the gas-phase dissociation CoF(CO)3 → CoF(CO)2 + CO; ωB97M-V//ωB97X-D3(BJ) (remark: not checked against measurements; a ground state's spin is unsure); bond dissociation energy at 0 K 0.79 eV
an isolated pair of neutral Ag and Te atoms, lowest electronic state found, relative to the separate atoms; scalar-relativistic r2SCAN (remark: not checked against measurements); pair interaction energy at an interatomic distance of 2.4 Å -2.019 eV
distorted cubic TaN(100), bare, with adsorbed CH₃, adsorbed without dissociation, 0.65/nm²; r2SCAN+rVV10 (remark: the thin slab distorts; the surface is metastable, as it has a lower form); minimum C-Ta distance between adsorbate C and surface Ta 2.20 Å; largest C-H bond length change, adsorbed minus free molecule 0.020 Å
one NO molecule on free-standing monolayer h-BN with a four-atom hole (one N and its three neighbours) whose 6 rim atoms are replaced by O; HSE06-D3(BJ) on r2SCAN+rVV10 geometries (remark: r2SCAN+rVV10 missed its lab check on the few such cases measured; partly strain, at r2SCAN+rVV10's lattice constant); ΔE (free gas → permeation TS) 0.61 eV
(2×1)-reconstructed Si(100) surface with each dimer capped by one OH and one H and all OH on the same side of the row, band of the antisymmetric deformation of CH3 bonded to C (mixed with the scissor of CH2 bonded to C and N; antisymmetric deformation of CH3 bonded to N; 7 modes per cell) at the reacting site after the step O-H* + Hf(NEtMe)4 → O-Hf(NEtMe)3* + HNEtMe, 1.2 nm² surface cell; PBEsol (remark: not checked against measurements; the product may have lower forms; rough, from few k-points); in-plane IR intensity per cell (x + y) 61 km/mol
[Hg(C₃H₄N₂)(H₂O)₅]²⁺ complex in water, octahedral, singlet, ligand bound by 1 ring N, protonated at ring N; ligand, in any protonation state: pyrazole; ωB97M-V/SMD//B3LYP-D4 with 12 explicit outer waters; summed IAO partial charge of the outer waters 0.43 e
T-phase (P42/nmc) HfO₂ (100) film with 8 layers of metal ions and vacuum on both sides, indexing cell 3.6 Å × 3.6 Å × 5.2 Å, O-to-NH substitution density of 3 per 37 Å² per side; r2SCAN+rVV10 (remark: not checked against measurements; it may have no barrier to the lower form; only metastable); CN_eff (cation layer 1 from the surface, two-face average) 5.6; CN_eff (cation layer 2 from the surface, two-face average) 6.6; CN_eff (cation layer 3 from the surface, two-face average) 7.0; CN_eff (cation layer 4 from the surface, two-face average) 6.8
C (Fd-3m), interstitial Mo, in the growth that favours it most, with chemical potentials relative to the elements of -0.43 eV for Mo; r2SCAN with HSE06 band edges (remark: a lower state may be missing; not converged with the cell's size; not checked against measurements); formation energy (charge +1, Fermi level at VBM) 18.88 eV; formation energy (charge 0, Fermi level at VBM) 19.82 eV; formation energy (charge -1, Fermi level at VBM) 24.79 eV; formation energy (E_F = E_g/2) 19.82 eV
polar orthorhombic HfO₂ whose cation sites are 12.5% Gd and 6.25% Ti, with 3.12% of the O sites vacant to compensate, zero stress, one Hf₂₆Gd₄Ti₂O₆₂ SQS supercell, coherent switching, oxygen moving across the cation planes, Pbcm pathway; LDA (remark: not checked against measurements; the polar phase is strongly distorted); energy barrier to polarisation reversal, ΔE_b 156.5 meV per formula unit; total energy change on polarization reversal with the dopant configuration frozen 42.9 meV per formula unit; half the switched polarization along c 70.5 μC cm⁻²
the gas-phase reaction Hf(NMe2)3 → Hf(NMe2)2 + NMe2; PBE0-D3(BJ) (remark: not checked against measurements); BDE at 298 K 356.1 kJ/mol; molar reaction entropy Δ_rS_m at 298 K and 1 bar 174 J/(mol K)
a shorted capacitor of wurtzite Al0.67Sc0.33N (0001) between Pt(111) electrodes, 8 cation planes thick, ordered alloy with zigzag chains of the rarer cation, fcc Pt strained to fit the film, abrupt single-domain model, with Mg in place of all the outermost cations at its top interface, polarized away from the top interface, planes counted from the interface that the polarization points away from; r2SCAN+rVV10 (remark: not checked against measurements); Fermi-level density of states of cation layer 7 0.0091 per eV per cation; Fermi-level density of states of cation layer 8 0.018 per eV per cation
beta-Si3N4 (P63/m), Sb on N's site, charge +2, on the N site with 3 Si at 1.73 Å, atom: N with 3 Si at 1.86 Å and 1 Sb at 2.33 Å, 2.3 Å from the defect; r2SCAN ΔSCF (remark: such values missed their lab check); N 1s binding energy shift with respect to the corresponding site in the pristine bulk 2.27 eV; N 1s core-level binding energy shift relative to the average over N sites in the perfect crystal 1.96 eV; initial-state term of ΔE_B(N 1s) (defective minus perfect crystal, same site) 2.99 eV; ΔE_B(N 1s) due to final-state effects (vs. the same site in the pristine host) -0.72 eV